otherwise H-terminated Si(001)-2×1, band of the umbrella of GeH3 bonded to Ge (one mode per cell) at the reacting site after the step Ge2H6(g) → Ge2H5* + H* (at the two atoms of one dimer (bare Si and bare Ge)), cell area 2.4 nm² by rev-vdW-DF2 (remark: not checked against measurements; the product may have lower forms) => absolute IR intensity A per cell (E-field perpendicular to the surface) 1.7 km/mol
otherwise H-covered 3C-SiC(001)-2×1, band of the bend of SiH bonded to two C and Si (the higher in wavenumber of 2 such; one mode per cell) beside the reacting site before the step C2H2(g) → C2H2* (at the two atoms of one dimer (bare Si and bare Si)), cell area 1.5 nm² by rev-vdW-DF2 (remark: not checked against measurements; less sure, as it couples to atoms that were held) => absolute IR intensity A per cell (E-field perpendicular to the surface) 0.0 km/mol
amorphous SiO2 with 4.1 OH/nm², band of the Si-O stretch of OH bonded to Si (mixed with the motion of the slab's own bonds; the lower in wavenumber of 2 such; 2 modes per cell) at the reacting site after the step O-H* + SiH3(NiPr2) → O-SiH3* + HNiPr2, cell area 1.5 nm² by rev-vdW-DF2 (remark: not checked against measurements; one small patch, and a learned potential made the glass; the product may have lower forms) => absolute IR intensity A per cell (E-field perpendicular to the surface) 21 km/mol
hydroxylated (-111)-oriented monoclinic HfO2 surface with 2.3 × 10¹⁴ terminal and 2.3 × 10¹⁴ bridging OH per cm², band of the O-H stretch of hydrogen-bonded OH bonded to two Hf (one mode per cell) at the reacting site before the step O-H* + O-Hf(OH)3* → (O)2Hf(OH)2* + H2O (earlier: HfCl4 binds at O-H and loses Cl as HCl, then H2O replaces the grafted group's Cl with OH, releasing HCl (three times)), cell area 1.3 nm² by PBEsol (remark: not checked against measurements) => absolute IR intensity A per cell (E-field perpendicular to the surface) 39 km/mol
amorphous InGaZnO4 with 6.9 OH/nm², band of the rock of CH3 bonded to C (mixed with the rock of CH2 bonded to C and N; the higher in wavenumber of 2 such; one mode per cell) at the reacting site before the step O-SiH2(NEt2)* + H2O → O-SiH2(OH)* + HNEt2 (earlier: SiH2(NEt2)2 binds at O-H and loses NEt2 as HNEt2), cell area 1.2 nm² by rev-vdW-DF2 (remark: not checked against measurements; one small patch, and a learned potential made the glass) => absolute IR intensity A per cell (E-field perpendicular to the surface) 3.0 km/mol
hydroxylated (0001) surface of α-Al2O3 at a bridging OH coverage of 15.3 nm⁻², band of the O-H stretch of weakly hydrogen-bonded OH bonded to two Al (mixed with the O-H stretch of hydrogen-bonded OH bonded to two Al; one mode per cell) at the reacting site after the step O-H* + SiH2Cl2 → O-SiH2Cl* + HCl, cell area 1.4 nm² by PBEsol (remark: not checked against measurements; the product may have lower forms) => absolute IR intensity A per cell (E-field perpendicular to the surface) 99 km/mol
bare Ge(001) slab with the (2×1) reconstruction, band of the antisymmetric deformation of CH3 bonded to Si (2 modes per cell) at the reacting site after the step SiH3CH3(g) → SiH2CH3* + H* (at the two atoms of one dimer (bare Ge and bare Ge)), cell area 2.6 nm² by r2SCAN+rVV10 (remark: not checked against measurements; the product may have lower forms) => absolute IR intensity A per cell (E-field perpendicular to the surface) 4.1 km/mol
(0001) face of beta-Si3N4 carrying 6.0 NH2 sites and 6.0 NH sites per nm², band of the C-H stretch of CH2 bonded to two C (the lower in wavenumber of 2 such; one mode per cell) at the reacting site after the step Ru(chd)(CO)3 → Ru(chd)(CO)2* + CO (chd = 1,3-cyclohexadiene), cell area 1.5 nm² by r2SCAN+rVV10 (remark: not checked against measurements; the product may have lower forms) => absolute IR intensity A per cell (E-field perpendicular to the surface) 0.6 km/mol